Crystal & Space group & Case & Theory & Remark & Ionization potential [eV] \\
\hline
Cs$_{2}$LiCrBr$_{6}$ & P$\bar{3}$m1 & (11$\bar{2}$0) face, 11.2 Å slab & DFT-PBEsol & - & 5.56 \\
InGa$_{2}$As$_{2}$Sb & Cm & (010) face, 10.5 Å slab & optPBE-vdW & - & 4.95 \\
BaSe$_{2}$S & P$\bar{4}$2$_{1}$m & (100) face, 10.6 Å slab & DFT-PBEsol & - & 5.00 \\
ZnBr$_{2}$ & I$\bar{4}$2d & (110) face, 6.1 Å slab & SOGGA & - & 6.92 \\
In$_{4}$SnTe$_{5}$ & I4/mmm & (100) face, 4.4 Å slab & DFT-HSE06 & - & 5.31 \\
CdZrF$_{6}$ & Fm$\bar{3}$m & (001) face, 16.9 Å slab & WC & - & 9.62 \\
Rb$_{3}$TaSe$_{2}$Po$_{2}$ & Fmm2 & (110) face, 21.2 Å slab & DFT-PBEsol & - & 4.81 \\
Ba$_{2}$AuP & Fm$\bar{3}$m & (110) face, 13.8 Å slab & HSE03 & - & 3.08 \\
BeCdSe$_{2}$ & Pmc2$_{1}$ & (010) face, 13.9 Å slab & SCAN+rVV10 & - & 5.70 \\
KCNSe & P2$_{1}$/c & (010) face, 11.2 Å slab & DFT (LDA) & - & 5.62 \\
SrPb$_{2}$Te$_{3}$ & P$\bar{3}$m1 & (10$\bar{1}$0) face, 11.9 Å slab & HISS & - & 5.42 \\
ordered In$_{0.8}$Ga$_{0.2}$N & Imm2 & (100) face, 3.4 Å slab & SOGGA & - & 5.23 \\
RbIn$_{4}$I$_{5}$ & I4/m & (110) face, 7.7 Å slab & DFT-HSE06 & - & 5.60 \\
ordered W$_{0.8}$Mo$_{0.2}$S$_{1.2}$Te$_{0.8}$ & Cm & 2D slab, 1L nanosheet & HSE06+D3(BJ) & doubtful & 5.19 \\
ordered Sc$_{0.2}$In$_{0.6}$Ga$_{0.2}$N & R3m & (11$\bar{2}$0) face, 5.2 Å slab & rMS-RPBEl & - & 4.52 \\
ordered MgSe$_{0.25}$Te$_{0.75}$ & R3m & (11$\bar{2}$0) face, 4.5 Å slab & DFT-r2SCAN & - & 6.32 \\
NaScS$_{2}$ & R$\bar{3}$m & (11$\bar{2}$0) face, 7.4 Å slab & DFT (LDA) & - & 5.44 \\
Cu$_{2}$ZrS$_{3}$ & - & point defect Se$_\text{S}$ (next to 2 Cu and 2 Zr) in a sheet, 1/18 substitution & DFT-HSE06 & - & 5.96 \\
HgPbO$_{3}$ & R$\bar{3}$ & (11$\bar{2}$0) face, 11.6 Å slab & MS1 & - & 6.55 \\
HfO$_{2}$ & Pbcn & (010) face, 11.4 Å slab & DFT-r2SCAN & - & 7.22 \\
Sr2FeReO6 & I4/m & (100) surface, 11.0 Å film & DFT-HSE06 & doubtful: this k-mesh is coarse for a metal & 4.41 \\
SrGe$_{2}$As$_{2}$ & R$\bar{3}$m & 2D slab, 2-layer stack & HSEsol & - & 4.16 \\
ordered MoS$_{1.5}$Te$_{0.5}$ & - & point defect W$_\text{Mo}$ (next to 4 S and 2 Te) in a sheet, 1/12 substitution & DFT-PBEsol & doubtful & 6.06 \\
Y$_{2}$Se$_{3}$ & Fddd & (001) face, 6.0 Å slab & SG4 & - & 4.88 \\